Within r2SCAN, zirconium nickel silicide (ZrNiSi) (Pnma) (r2SCAN structure, axes b < a < c) is found to have a ballistic conductance per area (across the (111) plane) of 0.0875 ×10¹⁵ S/m². Within r2SCAN, intermetallic Sc<sub>3</sub>MgRu<sub>2</sub> (P4/mmm) (remark: not checked against measurements) is found to have a ballistic conductance per area (across the (001) plane) of 0.564 ×10¹⁵ S/m², a ballistic conductance per area (across the (100) plane) of 0.524 ×10¹⁵ S/m², a ballistic conductance per area (across the (110) plane) of 0.596 ×10¹⁵ S/m², a ballistic conductance per area (across the (101) plane) of 0.573 ×10¹⁵ S/m², a ballistic conductance per area (across the (111) plane) of 0.611 ×10¹⁵ S/m² and a ballistic conductance per area (mean over all planes) of 0.612 ×10¹⁵ S/m². Within RPBE, Heusler LiNi<sub>2</sub>Sn (remark: not checked against measurements; the lattice has imaginary phonons at 295 K in one or more functionals) is found to have a ballistic conductance per area (across the (001) plane) of 0.975 ×10¹⁵ S/m², a ballistic conductance per area (across the (110) plane) of 0.983 ×10¹⁵ S/m², a ballistic conductance per area (across the (111) plane) of 1.01 ×10¹⁵ S/m² and a ballistic conductance per area (mean over all planes) of 0.986 ×10¹⁵ S/m². B2 AuCd (r2SCAN structure) was studied in r2SCAN + spin-orbit coupling (remark: the lattice has imaginary phonons at 295 K in one or more functionals), where its ballistic conductance per area (across the (001) plane) equals 0.805 ×10¹⁵ S/m², its ballistic conductance per area (across the (110) plane) equals 0.787 ×10¹⁵ S/m² and its ballistic conductance per area (across the (111) plane) equals 0.819 ×10¹⁵ S/m². Within LAK, intermetallic RuAl<sub>6</sub> (Cmcm) (r2SCAN structure, axes b < a < c) is found to have a ballistic conductance per area (across the (001) plane) of 0.312 ×10¹⁵ S/m², a ballistic conductance per area (across the (100) plane) of 0.155 ×10¹⁵ S/m², a ballistic conductance per area (across the (010) plane) of 0.373 ×10¹⁵ S/m², a ballistic conductance per area (across the (110) plane) of 0.302 ×10¹⁵ S/m², a ballistic conductance per area (across the (101) plane) of 0.246 ×10¹⁵ S/m² and a ballistic conductance per area (across the (011) plane) of 0.365 ×10¹⁵ S/m². Within LAK, Ag2ScAl (Fm-3m) (r2SCAN structure) is found to have a ballistic conductance per area (across the (001) plane) of 0.470 ×10¹⁵ S/m², a ballistic conductance per area (across the (110) plane) of 0.485 ×10¹⁵ S/m² and a ballistic conductance per area (across the (111) plane) of 0.517 ×10¹⁵ S/m². gallium (Cmce) (r2SCAN structure, axes a < c < b) was studied in r2SCAN + spin-orbit coupling, where its ballistic conductance per area (across the (001) plane) equals 0.334 ×10¹⁵ S/m², its ballistic conductance per area (across the (100) plane) equals 0.562 ×10¹⁵ S/m², its ballistic conductance per area (across the (010) plane) equals 0.188 ×10¹⁵ S/m², its ballistic conductance per area (across the (110) plane) equals 0.506 ×10¹⁵ S/m², its ballistic conductance per area (across the (101) plane) equals 0.471 ×10¹⁵ S/m² and its ballistic conductance per area (across the (011) plane) equals 0.303 ×10¹⁵ S/m². tantalum rhenium silicide (TaReSi) (Ima2) (r2SCAN structure, axes c < a < b) was studied in PBEsol, where its ballistic conductance per area (across the (111) plane) equals 0.172 ×10¹⁵ S/m². PuNi3-type YIr<sub>3</sub> (r2SCAN structure) was studied in PBEsol, where its ballistic conductance per area (across the (0001) plane) equals 0.546 ×10¹⁵ S/m², its ballistic conductance per area (across the (10-10) plane) equals 0.498 ×10¹⁵ S/m², its ballistic conductance per area (across the (11-20) plane) equals 0.498 ×10¹⁵ S/m² and its ballistic conductance per area (across the (10-11) plane) equals 0.501 ×10¹⁵ S/m². Ba2N (R-3m) (r2SCAN structure) was studied in LAK (remark: without dispersion, so weakly bound layers or chains may lie too far apart), where its ballistic conductance per area (across the (0001) plane) equals 0.0446 ×10¹⁵ S/m², its ballistic conductance per area (across the (10-10) plane) equals 0.218 ×10¹⁵ S/m², its ballistic conductance per area (across the (11-20) plane) equals 0.226 ×10¹⁵ S/m² and its ballistic conductance per area (across the (10-11) plane) equals 0.216 ×10¹⁵ S/m². lutetium nickel phosphide (Lu<sub>2</sub>Ni<sub>12</sub>P<sub>7</sub>) (P-6) (r2SCAN structure) was studied in HSE06, where its ballistic conductance per area (across the (0001) plane) equals 0.450 ×10¹⁵ S/m², its ballistic conductance per area (across the (10-10) plane) equals 0.177 ×10¹⁵ S/m², its ballistic conductance per area (across the (11-20) plane) equals 0.179 ×10¹⁵ S/m² and its ballistic conductance per area (across the (10-11) plane) equals 0.419 ×10¹⁵ S/m². intermetallic LuSn<sub>2</sub> (Cmcm) (r2SCAN structure, axes c < a < b) was studied in r2SCAN + spin-orbit coupling, where its ballistic conductance per area (across the (001) plane) equals 0.574 ×10¹⁵ S/m², its ballistic conductance per area (across the (100) plane) equals 0.486 ×10¹⁵ S/m², its ballistic conductance per area (across the (010) plane) equals 0.411 ×10¹⁵ S/m², its ballistic conductance per area (across the (110) plane) equals 0.481 ×10¹⁵ S/m², its ballistic conductance per area (across the (101) plane) equals 0.517 ×10¹⁵ S/m² and its ballistic conductance per area (across the (011) plane) equals 0.574 ×10¹⁵ S/m².